interstitial F in amorphous In-Ga oxide (In:Ga = 1:1) (charge -1, as a fluoride ion, with F bonded to Ga at 2.00 Å, Ga at 2.13 Å, In at 2.31 Å) was studied in DFT-r2SCAN (remark: a learned potential made the glass), where its harmonic frequency of the defect's highest localized mode with the host clamped equals 392 1/cm and its Bader charge of that F equals -0.80 e.

A neutral Ge atom on Ga's site in bare GaAs(111)B-(2×2) (1.66 nm² supercell) was studied in r2SCAN+rVV10 (remark: a structure isn't fully relaxed), where its average bond length between Ge and its host neighbors in the fourth atomic layer equals 2.49 Å.

wurtzite-structure GaN with 16.7% of its cation sites occupied by In ((0001)-oriented film at +2% epitaxial strain, biaxial, one Ga40In8N48 special quasirandom structure, uniform switching through the hexagonal layered (h-BN-type) phase) was studied in DFT-PBEsol (remark: the same calculation in r2SCAN+rVV10 missed its lab check; real films switch at far lower fields), where its intrinsic coercive field from the maximum slope of the switching path, forward equals 35.1 MV/cm and its intrinsic coercive field for backward switching, from the steepest slope of the energy path equals 35.1 MV/cm.

Hf migration by the interstitial mechanism in wurtzite BeO (P63mc) (path: the lowest for long-range travel within one plane, charge +2) was studied in DFT-HSE06 (remark: a rival form or path lies close; not checked against measurements), where its migration volume (positive if pressure raises the barrier) equals 3.9 Å3, its slope of migration energy vs. tensile biaxial strain in the (001) plane equals -181 meV/%, its smallest signed change in migration barrier per unit tensile strain over all orientations, uniaxial stress along [100] equals -170 meV/% and its (∂E_m/∂ε)_max over orientations, uniaxial stress along [100], tension positive equals 65 meV/%.

Within DFT-HSE06, Al on Ti's site next to interstitial H in rutile TiO2 (P42/mnm) (charge -1, spin 1/2, about C1 symmetry, nucleus: O with 3 Ti at 1.87 to 2.03 Å, 2.03 Å from the atom with the most spin, the lower in isotropic coupling's size of 2 such) is found to have an oxygen-17 hyperfine interaction tensor eigenvalue closest to zero of 0.40 MHz, an intermediate-magnitude principal value of the ¹⁷O hyperfine tensor of 7.65 MHz, an oxygen-17 hyperfine interaction tensor eigenvalue farthest from zero of 9.25 MHz and a core contribution to the ¹⁷O Fermi contact term of -1.05 MHz.

Within DFT-r2SCAN, gallium antimonide (GaSb) (F-43m) (relaxed [111] tensile loading at a fixed hydrostatic pressure of 8 GPa, with the pressurized crystal as the stress and strain reference) is found to have a smallest Christoffel matrix eigenvalue ρv² over all directions at 17.5% tensile strain of 6.0 GPa.

Within rev-vdW-DF2, c-CH2CH2CH2CH2CH2CH2CH2CH/Pt(111) is found to have a nearest surface Pt distance from adsorbate C of 2.12 Å and a longest carbon-carbon bond length in the adsorbate of 1.55 Å.

Within r2SCAN+rVV10, the reaction O-H* + SiMe2Cl2 → O-SiMe2Cl* + HCl (first ligand exchange) on a-SiO2 slab with a surface OH concentration of 4.1 per nm² (cell area 1.45 nm²) (remark: this method missed its lab check on barriers; one patch of a glass that a learned potential made) is found to have an intrinsic activation energy (adsorbed state to transition state) of 1.28 eV, a transition state energy E_TS referenced to the non-interacting reactants of 0.48 eV, an E_a,rev (from adsorbed products) of 1.16 eV and an effective barrier with desorption included (largest climb from any state to a later one along the reaction path) of 1.28 eV.

Within harmonic transition-state theory on optB88-vdW//rev-vdW-DF2, the reaction SiH2I2* → SiHI2* + H* on Co/Si-terminated CoSi(100) precovered with 2.6 acac per nm² (1.56 nm² cell, acac: acetylacetonate) (remark: the same calculation in rev-vdW-DF2 missed its lab check on clean surfaces' barriers; it may split as it lands) is found to have a log10 k_fwd (s⁻¹) at 200 °C of 11.4, a log10 k_fwd (s⁻¹) at 300 °C of 11.7 and a log10 k_fwd (s⁻¹) at 400 °C of 12.0.

A Ta atom (bonded to 1 O at 2.07 Å, 5 N at 2.16 to 2.33 Å and 1 Ta at 2.84 Å; bonded to the added O; 1.7 Å into the electrode from the electrode's outer plane) at interstitial O (3.2 Å into the electrode from the electrode's outer plane) in a stack of TaN(001)/a-HfO2/TaN(001) MIM structure with 4.8 added oxygen atoms per nm² was studied in r2SCAN ΔSCF (remark: atoms' shifts narrowly missed their lab check; one small model of the interface; the stack has a lower, rebuilt form; includes a wider rearrangement of the stack), where its Ta 4f binding-energy shift from gaseous TaF5 (Fermi-level reference for the solid, vacuum-level reference for the gas) equals -12.12 eV and its ΔBE of Ta 4f (reference: mean line inside the electrode, defect absent) equals -0.26 eV.

a Ga vacancy near the interface of pseudomorphic In0.5Ga0.5As on InP(001) (5.2 Å into the In0.5Ga0.5As from interface 1, at a site bonded to 4 As) was studied in TASK (remark: one site in one model; the defect moves or rebonds away from this site; not converged with the cell's size; the same calculation in HSE06 missed its lab check), where its +1/-3 CTL relative to the In0.5Ga0.5As VBM equals 0.43 eV.

BH2 coadsorbed with acac on Rh(211) (acac preadsorbed at 1.7 nm⁻²) (1.78 nm² cell, acac: acetylacetonate) was studied in RPBE//rev-vdW-DF2 (remark: the same calculation in rev-vdW-DF2 missed its lab check on clean surfaces; an adsorbed state may be short-lived; the clean surface's cell may differ in width), where its shift in adsorption energy vs. the clean surface (positive if weaker) equals 0.11 eV.

An O atom (bonded to 2 In and 2 Zn; 3.32 Å from the defect) at interstitial H (charge +1; as a hydroxyl; nearest metals Zn at 2.5 Å, In at 2.7 Å, Zn at 2.7 Å, In at 2.8 Å and In at 3.5 Å) in non-crystalline In–Ga–Zn oxide with [In]:[Ga]:[Zn] = 2:1:2 was studied in DFT-r2SCAN (remark: such values missed their lab check; a learned potential made the glass; includes a lasting rearrangement of the glass), where its ¹⁷O quadrupole coupling constant (C_Q) equals 1.20 MHz and its quadrupolar asymmetry equals 0.83.

Within ωB97M-V/C-PCM//B3LYP-D4 with no outer waters and a literature proton hydration energy, the solution-phase equilibrium [ScF2(H2O)4]⁺ ⇄ [ScF2(OH)(H2O)3] + H⁺ (solvent: water) (remark: the same calculation in ωB97M-V/SMD missed its lab check) is found to have a pKa value at 25 °C of 2.5.

polar orthorhombic (Pca21) HfO2 with Se on 3.12% of the anion sites (stress-free, Hf32O62Se2 cell, uniform polarization reversal with oxygen crossing the cation planes, through Pbcm) was studied in DFT (LDA) (remark: the same calculation in r2SCAN+rVV10 missed its lab check; real films switch at far lower fields), where its intrinsic coercive field from the maximum slope of the switching path, forward equals 13.8 MV/cm and its intrinsic coercive field for backward switching, from the steepest slope of the energy path equals 13.7 MV/cm.

An O atom (bonded to 1 In and 2 Ga; 3.43 Å from the defect) at interstitial H (charge -1; as H on metal; nearest metals Ga at 1.7 Å, Ga at 1.8 Å, Ga at 2.7 Å, Ga at 3.2 Å and Ga at 3.2 Å) in amorphous In-Ga-O with In:Ga = 1:5 was studied in HSE06 on r2SCAN geometries (remark: such values missed their lab check; a learned potential made the glass; usually not the lowest form at this charge), where its ¹⁷O quadrupole coupling constant (C_Q) equals 5.31 MHz.